A C atom (bonded to 2 H and 2 C; C-C 1.51 to 1.52 Å) of intact adsorbed BuSH on Mo(110), with half a layer of O in threefold hollows (2×1) (coverage 0.89 per nm²) was studied in PBEsol ΔSCF on r²SCAN+rVV10 geometries (remark: its lab check passed, but had no case like this; at best metastable, as a reacted form is lower), where its core-level C 1s binding energy (from the Fermi level, calibrated to one measured line) equals 284.70 eV. A C atom (in C7H5CoO2; bonded to O and Co, and to Si of the surface) of reacted CoCp(CO)2 (inserted into a surface Si-Si bond) on F-terminated Si(100)-(2×1) (one F per dimer atom) (θ = 0.85 nm⁻²) was studied in PBEsol ΔSCF on r²SCAN+rVV10 geometries (remark: its lab check passed, but had no case like this; other products may be lower), where its core-level C 1s binding energy (from the vacuum level of the adsorbate-free surface, calibrated to one measured line) equals 290.89 eV. A C atom (bonded to 3 H and Al, and to Ir of the surface) of intact adsorbed AlMe2Cl on clean (111) surface of iridium (θ = 0.98 nm⁻²) was studied in RPBE ΔSCF on r²SCAN+rVV10 geometries (remark: its lab check passed, but had no case like this; partly dissociated, with a bond stretched by over 18%), where its core-level C 1s binding energy (from the Fermi level, calibrated to one measured line) equals 283.64 eV. A C atom (bonded to O and 2 C, and to Ti of the surface) of intact adsorbed acetone on pristine TiN(100) (θ = 0.86 nm⁻²) was studied in PBEsol ΔSCF on r²SCAN+rVV10 geometries (remark: its lab check passed, but had no case like this), where its core-level C 1s binding energy (from the Fermi level, calibrated to one measured line) equals 284.82 eV.